Computed values

rev-vdW-DF2//r2SCAN+rVV10 run on Si(111) with a monolayer of H (one on each outermost Si atom), etch step (*Si)3Si• + C2F6(g) → (*Si)3SiF + CF3(CF2)(g) (the dangling bond taking F from C2F6), simulation cell of 1.15 nm² (remark: not checked against measurements) finished: reactant adsorption energy (negative if bound) = -0.17 eV, relative energy of the separated products (separated reactants = 0) = -0.43 eV, reaction energy ΔE_r (free reactants to adsorbed products, desorption excluded) = -0.65 eV, desorption energy E_des of the volatile product = 0.22 eV
HSE06-D3(BJ)//r2SCAN+rVV10 run on bare Ge(111), with adatoms and rest atoms (2×2), etch step CH2F2(g) → CH2F (on 1 Ge) + F (on 1 Ge) (CH2F2 breaking its C-F bond), 1.66 nm² cell (remark: not checked against measurements) finished: reactant adsorption energy (negative if bound) = -0.23 eV, reaction energy ΔE_r (product relative to isolated reactants) = -1.46 eV
HSE06-D3(BJ)//r2SCAN+rVV10 run on am-SiO2 with 4.1 F per nm² of surface, ligand transfer F* + Zn(CH3)2 → CH3* + ZnF(CH3), which hands CH3 to a top Si atom (originally bonded to 3 O and 1 F), surface area of 1.45 nm² per cell (remark: not checked against measurements; one patch of a glass that a learned potential made; the surface is metastable, as it has a lower form) finished: adsorption energy before reaction (negative if bound) = -0.44 eV, ΔE_r from isolated reactants to desorbed products = 0.25 eV, energy of the adsorbed products relative to the separated reactants, before desorption = -0.21 eV, desorption energy of the product molecule = 0.46 eV